{"formula": "KTl3Zn2F8", "sg": "P-3m1, trigonal", "xc": "DFT (r2SCAN)", "Zn quadrupolar coupling constant C_Q (absolute value) [MHz]": 1.96, "highest NQR transition frequency for Zn [MHz]": 0.587}
{"formula": "Mg2CoRh5B2", "sg": "P4/mbm, tetragonal", "xc": "DFT (r2SCAN)", "Co quadrupolar coupling constant C_Q (absolute value) [MHz]": 23.3, "highest NQR transition frequency for Co [MHz]": 4.98, "zz component of the B electric-field-gradient tensor in its principal axis system [×10²¹ V/m²]": 0.37, "B quadrupolar asymmetry parameter η_Q": 0.37, "B quadrupolar coupling constant C_Q (absolute value) [MHz]": 0.365, "highest NQR transition frequency for B [MHz]": 0.186}